clean (110) facet of W, reaction SiH(NMe2)3 → SiH(NMe2)2* + NMe2* (SiH(NMe2)3 = tris(dimethylamino)silane), 1.13 nm² cell, gas at 10 Pa / transition-state theory on r²SCAN+rVV10 (remark: this method missed its lab check on sticking probabilities; with estimated vibrations) / log10(ν / s⁻¹) of the reaction out of the adsorbed state at 250 °C 13.6 / log10 k_fwd (k_fwd in s⁻¹, adsorbed reactant) at 250 °C 11.3
bare Mo(110), reaction Mo(PhEt)2 → Mo(PhEt)* + PhEt* (Mo(PhEt)2 = bis(ethylbenzene)molybdenum), 1.12 nm² cell, gas at 10 Pa / transition-state theory on r²SCAN+rVV10 (remark: this method missed its lab check on sticking probabilities; a higher saddle may lie on the way; crowded by its periodic images; the adsorbed molecule has a nearly broken bond; the saddle may be that of another motion; with estimated vibrations) / log10(ν / s⁻¹) of the reaction out of the adsorbed state at 250 °C 15.2 / log10 k_fwd (k_fwd in s⁻¹, adsorbed reactant) at 250 °C 6.5
methylated amorphous SiO2 (a model of SiOCH), with 2.8 Si-CH3 and 1.4 OH per nm², carrying the product of O-H* + Ru(cymene)(chd) → O-Ru(cymene)(chd·H)*, reaction Ru(cymene)(chd·H)* + H2 → Ru(chd·H)(H2)* + cymene (with further changes of bonds), 1.45 nm² cell, gas at 10 Pa / transition-state theory on r²SCAN+rVV10 (remark: not checked against measurements; a lower path may exist; one patch of a glass that a learned potential made; the slab may have a lower form; with estimated vibrations) / log10(ν / s⁻¹) of the reaction out of the adsorbed state at 250 °C 11.6 / log10 k_fwd (k_fwd in s⁻¹, adsorbed reactant) at 250 °C -2.4
clean (111) facet of Cu, reaction [C5H4N]* + Ru(EtCp)2 → EtCp* + [C5H4N]Ru(EtCp)* (Ru(EtCp)2 = bis(ethylcyclopentadienyl)ruthenium) at a full inhibitor layer of pyridine (bound by pyridine → C5H4N* + ½ H2; 4.7 per nm²), less one molecule per cell,, 1.48 nm² cell, gas at 10 Pa / transition-state theory on r²SCAN+rVV10 (remark: not checked against measurements; from a constrained structure, not a true saddle; with estimated vibrations) / log10(ν / s⁻¹) of the reaction out of the adsorbed state at 250 °C 13.9 / log10 k_fwd (k_fwd in s⁻¹, adsorbed reactant) at 250 °C -33.1
clean (0001) facet of Ru, reaction [C3H7O]* + Hf(NMe2)4 → NMe2* + [C3H7O]Hf(NMe2)3 (Hf(NMe2)4 = tetrakis(dimethylamido)hafnium) at a full inhibitor layer of isopropanol (bound by iPrOH → C3H7O* + ½ H2; 3.8 per nm²), less one molecule per cell,, 1.57 nm² cell, gas at 10 Pa / transition-state theory on r²SCAN+rVV10 (remark: not checked against measurements; from a constrained structure, not a true saddle; the top may be a constrained point on the way into the layer; with estimated vibrations) / log10(ν / s⁻¹) of the reaction out of the adsorbed state at 250 °C 13.5 / log10 k_fwd (k_fwd in s⁻¹, adsorbed reactant) at 250 °C 5.4
a-Si₃N₄ surface bearing 4.3 NH₂ groups and 4.3 NH groups per nm², reaction [C2H3O2]* + HfCl4 → Cl* + [C2H3O2]HfCl3 at a full inhibitor layer of acetic acid (bound by AcOH + NH2* → C2H3O2* + NH3; 4.3 per nm²), less one molecule per cell,, 1.16 nm² cell, gas at 10 Pa / transition-state theory on r²SCAN+rVV10 (remark: not checked against measurements; its edge-sharing tetrahedra may be unusually reactive; one patch of a glass that a learned potential made; the slab has a lower form; with estimated vibrations) / log10(ν / s⁻¹) of the reaction out of the adsorbed state at 250 °C 13.1 / log10 k_fwd (k_fwd in s⁻¹, adsorbed reactant) at 250 °C -10.2
TiN(100) (clean surface), reaction Ru(PhEt)(Et-chd) → Ru(PhEt)* + Et-chd* (Ru(PhEt)(Et-chd) = (1-ethyl-1,4-cyclohexadiene)(ethylbenzene)ruthenium) at a full inhibitor layer of trimethoxy(propyl)silane (bound by Si(nPr)(OMe)3 → SiC5H13O2* + CH3O*; 1.7 per nm²), 1.78 nm² cell, gas at 10 Pa / transition-state theory on r²SCAN+rVV10 (remark: not checked against measurements; from a constrained structure, not a true saddle; its electronic state is in doubt; with estimated vibrations) / log10(ν / s⁻¹) of the reaction out of the adsorbed state at 250 °C 13.9 / log10 k_fwd (k_fwd in s⁻¹, adsorbed reactant) at 250 °C -26.9
amorphous Al₂O₃ with 7.2 OH/nm², reaction [C5H7O2]* + Mo(NMe2)4 → NMe2* + [C5H7O2]Mo(NMe2)3* (Mo(NMe2)4 = tetrakis(dimethylamido)molybdenum) at a full inhibitor layer of acetylacetone (enol) (bound by Hacac + OH* → C5H7O2* + H2O; 3.6 per nm²), less one molecule per cell,, 1.11 nm² cell, gas at 10 Pa / transition-state theory on r²SCAN+rVV10 (remark: not checked against measurements; a higher saddle may lie on the way; an unconfirmed saddle; one patch of a glass that a learned potential made; the slab has a lower form; with estimated vibrations) / log10(ν / s⁻¹) of the reaction out of the adsorbed state at 250 °C 9.4 / log10 k_fwd (k_fwd in s⁻¹, adsorbed reactant) at 250 °C -16.1
amorphous Ta₂O₅ with 4.7 OH/nm², reaction C3H9Si* + H2O → C3H10OSi + H* at a full inhibitor layer of (dimethylamino)trimethylsilane (bound by SiMe3(NMe2) + H* → SiC3H9* + C2H7N; 3.9 per nm²), 1.27 nm² cell, gas at 10 Pa / transition-state theory on r²SCAN+rVV10 (remark: this method missed its lab check on layers' densities and losses; a higher saddle may lie on the way; one patch of a glass that a learned potential made; the slab has a lower form; with estimated vibrations) / log10(ν / s⁻¹) of the reaction out of the adsorbed state at 250 °C 13.3 / log10 k_fwd (k_fwd in s⁻¹, adsorbed reactant) at 250 °C -3.6